DFT results

ScCoFeGe2 [I-4m2], (100) surface, 3.9 Å film
functional: DFT (r2SCAN)
remark: doubtful
WF: 4.41 eV

MgSnSi2O6 [C2/c], (001) surface, 5.1 Å film
functional: hybrid DFT (HSE06)
theoretical minimum direct band gap: 5.509 eV

MnCoS₂ [P-4m2], atomically thin sheet, 1 layer
functional: r2SCAN+D3(BJ)
energy of cleavage: 0.44 J/m^2

AcBr₂I [Cmcm], (110) surface, 8.9 Å film
functional: DFT (LDA)
electron affinity: 3.42 eV

Ir₃Al₄ [R-3m], (0001) surface, 20.2 Å film
functional: DFT (PBEsol)
N(E) within ~0.2 eV of EF: 0.438 states/eV per atom

ZnGeSbAs [I212121]
functional: DFT (r2SCAN)
arithmetic mean of the Voigt and Reuss shear moduli: 37.08 GPa
E_VRH: 92.40 GPa
highest zone-center phonon frequency of the computed cell: 250.2 cm^-1
energy of mixing ΔE_mix (reference states: ZnGeAs₂ and ZnGeSb₂, both in space group I-42d): 31.38 meV/atom
Poisson's ratio (Voigt–Reuss–Hill average): 0.246
speed of sound (longitudinal, polycrystalline): 4.476 km/s

CrV₂WN₄ [P-6m2]
functional: DFT (LDA)
N(E) within ~0.4 eV of EF: 0.512 states/eV per atom

Ti₄PdZn [P4/mmm]
functional: WC
N(E) within ~0.4 eV of EF: 0.779 states/eV per atom

Ca₂HfIr₃ [P6₃/mmc]
functional: DFT (PBEsol)
incompressibility: 146 GPa

LaNiSiN [P4/nmm]
functional: SevenNet-l3i5 (machine-learned potential)
enthalpy of formation: -1.06 eV/atom

Sc₃Pd₂Cu [P-3m1]
functional: DFT (PBEsol)
lowest ω_opt(Γ) (< 0 if imaginary): 61.49 cm^-1

MgZn₂Te₃ [Cmc2₁], v_Mg⁰ defect, 24-atom cell, from the pure elements
functional: DFT (LDA)
remark: doubtful: it includes the strain energy of another functional's geometry
energy of formation: 3.46 eV